Computed values

- monoclinic HfO2 [P21/c], Ir on Hf's site, net spin 0 μB at charge +1 and 1 μB at charge 0: HSE06 (remark: the spin is unsure; a lower electronic state was found; from an extrapolated curve; such barriers missed their lab check, and real ones can be far lower) classical barrier to electron trapping by the defect in charge state +1, from configuration-coordinate curves 2.27 eV
- beta-trisilicon tetranitride, substitutional osmium impurity at the silicon site, spin magnetic moments of 1 and 2 μB in charge states -3 and -4, respectively: r2SCAN (remark: one charge is never the lowest (negative U); the spin is unsure; an unsure charge correction; such barriers missed their lab check, and real ones can be far lower) classical barrier to electron trapping by the defect in charge state -3, from configuration-coordinate curves 0.01 eV, electron capture barrier from Marcus theory (initial charge state -3) 0.00 eV